compound & space group & method & density of states within about 0.2 eV of the Fermi level [states/eV per atom] \\
\hline
orthorhombic In$_{4}$GaAs$_{3}$Sb$_{2}$ & Imm2, No. 44 & BLYP & 0.560 \\